r²SCAN run on zinc-blende InP [F-43m], Zn on In's site next to a vacancy of P finished: transition level (+2/0) above Ev = 0.21 eV
r²SCAN with HSE06 band edges run on SrCuScSe2S [Cmcm, No. 63], fluorine substituting for sulfur (remark: further charges may be stable) finished: transition level (+1/-1) above Ev = 1.56 eV, transition level (+1/-1) below Ec = 0.06 eV
PBE0 run on rutile SnO2 [P42/mnm], F on O's site next to a vacancy of Sn (remark: F_O–v_Sn can rearrange into a lower defect) finished: triple acceptor level (-2/-3) above Ev = 2.57 eV
r²SCAN run on HfO2 [Pca21], F on O's site next to Y on Hf's site finished: donor level (+1/0) above Ev = -0.14 eV
HSE run on Y2Te3 [R-3m], Te vacancy, site 6c at 0 0 0.22 (remark: further charges may be stable) finished: double donor level (+2/+1) above Ev = 0.84 eV, double donor level (+2/+1) below Ec = 0.68 eV, donor level (+1/0) above Ev = 1.39 eV, donor level (+1/0) below Ec = 0.12 eV
r²SCAN with HSE06 band edges run on Zn2Sn2AsP3 [C2, No. 5], phosphorus-site vacancy, on the 4c site with fractional coordinates (0.25, 0.26, 0.77) (remark: further charges may be stable) finished: acceptor level (0/-1) above Ev = 0.91 eV, acceptor level (0/-1) below Ec = 0.48 eV
HSE run on CdZn4O5 [I-4m2, No. 119], chlorine substituting for oxygen, Wyckoff 4f, x = 0, y = 0.5, z = 0.06 finished: donor level (+1/0) above Ev = 1.86 eV, donor level (+1/0) below Ec = 0.02 eV
HSE run on BaCu2O2 [I4_1/amd, No. 141], nitrogen substituting for oxygen (remark: further charges may be stable) finished: acceptor level (0/-1) above Ev = 1.25 eV, acceptor level (0/-1) below Ec = 1.33 eV
r²SCAN with HSE06 band edges run on Be2SnSiAs4 [I-4], P on Si's site (remark: further charges may be stable) finished: donor level (+1/0) above Ev = 0.96 eV, donor level (+1/0) below Ec = 0.35 eV
DD-RSH-CAM run on LiAgBi2S4 [P2/m], S vacancy, site 2m at 0.24 0 0.75 (remark: further charges may be stable) finished: transition level (+2/0) above Ev = 0.52 eV, transition level (+2/0) below Ec = 0.70 eV
r²SCAN with HSE06 band edges run on Be2TeS [I-42d, No. 122], phosphorus substituting for sulfur (remark: further charges may be stable) finished: acceptor level (0/-1) above Ev = 0.83 eV, acceptor level (0/-1) below Ec = 2.16 eV
HSE run on scheelite-type CaWO4, antisite calcium on the tungsten sublattice finished: acceptor level (0/-1) above Ev = 2.22 eV, acceptor level (0/-1) below Ec = 3.46 eV, double acceptor level (-1/-2) above Ev = 2.57 eV, double acceptor level (-1/-2) below Ec = 3.12 eV, transition level (-2/-4) above Ev = 2.86 eV, transition level (-2/-4) below Ec = 2.83 eV
HSE run on beta-Si3N4, phosphorus substituting for silicon adjacent to a nitrogen-site vacancy (remark: P_Si–v_N can rearrange into a lower defect) finished: transition level (+2/0) above Ev = 1.74 eV, transition level (+2/0) below Ec = 4.04 eV, transition level (0/-3) above Ev = 4.23 eV, transition level (0/-3) below Ec = 1.55 eV
r²SCAN+rVV10 with HSE06 band edges run on BaAgAs [P6_3/mmc, No. 194], strontium substituting for silver finished: donor level (+1/0) above Ev = 0.69 eV, donor level (+1/0) below Ec = 0.00 eV
DD-RSH-CAM run on 3R-MoS2 [R3m], S vacancy, site 3a at 0 0 0.42 finished: acceptor level (0/-1) above Ev = 0.76 eV, acceptor level (0/-1) below Ec = 0.59 eV
r²SCAN with HSE06 band edges run on Na2Li(NH2)3 [P42/m], Na vacancy, site 2a at 0 0 0 (remark: further charges may be stable) finished: acceptor level (0/-1) above Ev = 1.33 eV, acceptor level (0/-1) below Ec = 2.66 eV